Calculated properties

Pt2La5 (space group #15) / r2SCAN meta-GGA / lanthanum 5d density of states at the Fermi energy per eV per lanthanum atom 1.13 / lanthanum 4f density of states at the Fermi energy per eV per lanthanum atom 0.12 / platinum 5d density of states at the Fermi energy per eV per platinum atom 0.15
SmO2H2Cl (space group #62) / r2SCAN meta-GGA / effective electron mass in the b direction 0.96 m0 / electron effective mass along the a axis 1.0 m0 / conduction-band effective mass along c 1.3 m0
Mn2EuO8 (space group #164) / r2SCAN+rVV10 / plasma frequency ωp 0.87 eV / root-mean-square Fermi velocity 0.93 ×10⁵ m/s / ρ·λ 90.1 ×10⁻¹⁶ Ω m² / transport spin polarization Pt 100 %
Na4PaO5 (space group I4/m) / r2SCAN meta-GGA / number of electrons in occupied 6d states per Pa atom 1.7 / centre of gravity of the occupied Pa 6d states with respect to the Fermi energy -2.76 eV / number of electrons in occupied 5f states per Pa atom 1.6 / centre of gravity of the occupied Pa 5f states with respect to the Fermi energy -1.52 eV / number of electrons in occupied 2p states per O atom 4.8 / centre of gravity of the occupied O 2p states with respect to the Fermi energy -1.69 eV
Pt2RuNb3 (space group #51) / r2SCAN meta-GGA / total magnetic moment per atom 0.0 μB per atom
Fe2ThGe2 (space group #139) / r2SCAN meta-GGA / plasma frequency ωp 2.17 eV / root-mean-square Fermi velocity 2.98 ×10⁵ m/s / ρ·λ 35.2 ×10⁻¹⁶ Ω m² / minimum plasma frequency 1.88 eV / ħω_p (max) 2.66 eV / resistivity × MFP along the best axis 25.6 ×10⁻¹⁶ Ω m²
Pd3Mo (space group #59) / r2SCAN meta-GGA / mean Bader charge on molybdenum atoms 1.05 e / mean Bader charge on palladium atoms -0.35 e
RuY3I3 (space group #11) / r2SCAN+rVV10 (remark: metallic, and in good metals electrons carry most of the heat) / bulk-to-shear modulus ratio 1.61 / speed of sound (longitudinal) 3.15 km/s / speed of sound (transverse waves) 1.84 km/s / vm 2.04 km/s / Debye temperature θD 192 K / minimal lattice thermal conductivity (k_min) 0.38 W/(m K)
ZrTa2 (space group Fd-3m) / r2SCAN meta-GGA / number of electrons in occupied 4d states per Zr atom 2.9 / centre of gravity of the occupied Zr 4d states with respect to the Fermi energy -1.07 eV / number of electrons in occupied 5d states per Ta atom 4.1 / centre of gravity of the occupied Ta 5d states with respect to the Fermi energy -1.40 eV
Sr2I3Br (space group #12) / HSE06 hybrid DFT / computed band-gap energy 4.8 eV
Ca2SnS4 (space group Ama2) / HSE06 hybrid DFT / computed band-gap energy 3.6 eV [expt.: Ca2SnS4 (orthorhombic): band gap = 2.32 eV]
Cs2NaTlBi2 (space group Ibam) / r2SCAN meta-GGA / electronic band gap at the r2SCAN level without SOC 0.24 eV
Ag7Pd5 (space group #12) / r2SCAN meta-GGA / unscreened Drude ħω_p 5.86 eV / lowest principal unscreened plasma frequency 5.51 eV / localised surface plasmon Q factor (−ε1/ε2) for 633 nm light 0.40 / absorptance averaged over the solar spectrum in the opaque limit 35 % / T_lum (film thickness 10 nm) 30 % / bandwidth of hyperbolic dispersion 0.00 eV
Zr2USe6 (space group #162) / r2SCAN+rVV10 / electron effective mass for density of states calculations 5.9 m0 / effective DOS Nc (T = 300 K) 3.6e+20 cm⁻³ / energy separation to the next conduction band of the same spin 0.22 eV / mh* 1.2 m0 / density-of-states mass md* for holes 1.7 m0 / effective valence band density of states (300 K) 5.5e+19 cm⁻³
Co3Fe (space group #71) / r2SCAN meta-GGA / plasma frequency ωp 7.43 eV / root-mean-square Fermi velocity 5.81 ×10⁵ m/s / ρ·λ 6.65 ×10⁻¹⁶ Ω m² / minimum plasma frequency 7.03 eV / ħω_p (max) 7.65 eV / resistivity × MFP along the best axis 5.88 ×10⁻¹⁶ Ω m²
MnScLaGe2 (space group #119) / r2SCAN meta-GGA / elastic tensor component C11 146 GPa / elastic tensor component C12 44.6 GPa / elastic tensor component C13 41.7 GPa / elastic tensor component C33 145 GPa / elastic tensor component C44 55.3 GPa / elastic tensor component C66 66.1 GPa